Au5Ag4In2 (Pbam, #55), point defect v_Au⁰ (next to 8 Ag and 4 Au), 44-atom cell | EV93 | DOS within ~0.4 eV of EF: 0.290 states/eV per atom
SnGeSb4Te8 (Pm, #6), two-dimensional (2D) nanosheet, 1 layer | SCAN+rVV10 (remark: doubtful) | CBM depth below vacuum: 5.1 eV
RbTl2Tb3S6 (C2/m) | PBEsol | largest local spin magnetic moment μ_spin: 5.857 μB
niobium (Nb), (111)-oriented slab, about 11 Å thick, with Ti for the outermost Nb | HSE06 | WF: 3.8 eV
ordered MgS0.2Se0.8 (I-4, #82) | r2SCAN | bulk modulus B: 52 GPa
Ca2Au4Ga3Sn (P-4m2, #115), point defect v_Au⁰ (site 2 of 3), 30-atom cell, from the pure elements | SevenNet-l3i5 (machine-learned potential) | E_form: 0.9 eV
Hf2Zr2C3 (P-1, #2) | MACE-MPA-0 (machine-learned potential) (remark: without LO-TO splitting) | highest phonon wavenumber at q = 0 (without LO–TO splitting): 597 cm^-1
Ti4Ag3 (I4/mmm, #139) | r2SCAN | volume per atom: 17 Å³ per atom
Cu4Ge (P4/nbm, #125) | PET-OMAD-S (machine-learned potential) (remark: doubtful: it relaxed to a cell whose proportions differ from the given one's by over 8%) | volume per atom: 13 Å³ per atom
(100)-oriented InGa4As2Sb3 surface (I-4m2, #119), 4.3 Å film | HSE06 (remark: doubtful: it includes the strain energy of another functional's geometry) | surface energy: 0.4 J/m^2
(100)-oriented VW2GeSi5 surface (Fmm2, #42), 9.0 Å film | r2SCAN | DOS within ~0.2 eV of EF: 0.656 states/eV per atom
Ti4Nb3Pt2 (P-3m1, #164), point defect H_i⁰, 36-atom cell | r2SCAN | DOS within ~0.4 eV of EF: 0.636 states/eV per atom
(10-10)-oriented K4ZnSb2 surface (R-3m, #166), 5.1 Å film | LDA (remark: doubtful: it includes the strain energy of another functional's geometry) | surface energy: 0.3 J/m^2
(101)-oriented AuCu8 surface (I4/mmm, #139), 9.9 Å film | PBEsol | surface energy: 1.8 J/m^2
MoNi5 (F-43m), Pb substituting for Mo, 1 in 4 | r2SCAN | DOS within ~0.4 eV of EF: 1.059 states/eV per atom
MgSn3O4 (C2/m), sheet, 2 layers | HSE06+D3 | cleavage energy: 0.4 J/m^2